Formula; Symmetry; System; Method; Remark; Harmonic frequency [cm-1]
C; Fd3̄m; arsenic on a lattice site complexed with a carbon self-interstitial, charge 0, Cs symmetry, local vibrational mode: the 2nd highest of 4 found about its light atoms, mostly of atoms other than the defect's C; HSE06 at r²SCAN's lattice; "the defect's name may not fit its relaxed structure; the defect has a further local mode, which wasn't calculated"; 1649